{"formula": "P1 Pt5 Sn1", "sg": "#123", "xc": "DFT (r2SCAN)", "pressure shift rate of the highest-frequency vibrational mode [cm-1/GPa]": 3.4, "Grüneisen parameter of the highest-frequency mode": 2.16, "γ_min for phonon modes with ω ≥ 50 cm-1": 2.16, "modulus of volume elasticity [GPa]": 218}